When (1-102)-oriented α-Al2O3 with 0.8 HF/nm² adsorbed on a previously adsorbate-free surface (periodic surface cell, 1.22 nm² in area) is calculated with RPBE//r2SCAN+rVV10, the modification-induced vacuum level shift, measured against the potential deep inside the slab is 0.28 eV.

When a single N atom inserted into amorphous Ta50Si20N30 (in one cell, at the highest saddle of the easiest endless path, with nearby atoms Si 1.70, Si 1.78, Ta 2.11, Ta 2.19 Å away) is calculated with r²SCAN (remark: a learned potential made the glass; no mode is imaginary here, as the unstable one also moves the host), the ω_min of the three N vibrational modes in the frozen-host approximation is 190 cm⁻¹, the median of the three nitrogen vibration frequencies in the frozen-host approximation is 549 cm⁻¹ and the N vib. freq. (highest of 3, fixed host) is 873 cm⁻¹.

We ran rev-vdW-DF2 on silicon-assisted abstraction MoF6* + Si* → MoF5* + SiF* on Mo(321) precovered with 5.4 Si per nm² (slab area 1.11 × 10⁻¹⁴ cm² per cell) (remark: this method missed its lab check on clean surfaces' barriers; the barrier may be too low, as DFT didn't follow the whole path; DFT didn't follow the whole path) and found that its activation barrier with respect to the separately adsorbed reactants is 0.53 eV.

When one Mn atom on free-standing pristine monolayer h-BN, at 2% biaxial tension is calculated with HSE06+rVV10 on r2SCAN+rVV10 geometries (remark: the same calculation in r2SCAN+rVV10 missed its lab check), the E_sheet + E_free atom − E_sheet+atom at the most stable site is 0.17 eV and the transition-state energy for penetration relative to the free atom is 6.08 eV.